Computed values

CaTcF$_{6}$ (R$\bar{3}$) by GGA-PBEsol (remark: doubtful: the average over energy may be far from the value at the Fermi level itself, and can even change the other way) → near-Fermi-level density of states (DOS, window half-width ≈ 0.2 eV) 1.877 states/eV per atom
PdSe (R$\bar{3}$m), lattice fixed to that of PtSe by optB88-vdW → near-Fermi-level density of states (DOS, window half-width ≈ 0.2 eV) 0.624 states/eV per atom, mean carrier speed at the Fermi energy 5.712 10⁵ m/s
Ba$_{2}$Cu$_{2}$BiAs (P$\bar{6}$m2), P = 1.5 GPa by r²SCAN → atomic volume 27 Å3/atom
ZrNiAgSi$_{2}$ (I$\bar{4}$m2) by GGA-PBEsol → frequency of the lowest Γ-point optical mode (negative values denote imaginary frequencies) 111.5 cm⁻¹